Calculated properties

| Formula | Space group | System | Theory | Mean density of states in a window of roughly ±0.2 eV centred on EF [states/eV per atom] | Average band velocity magnitude at EF [10⁵ m/s] |
|---|---|---|---|---|---|
| L12 ZrIr3 | Pm-3m | on the lattice of ZrPt3 | WC | 0.744 | 4.884 |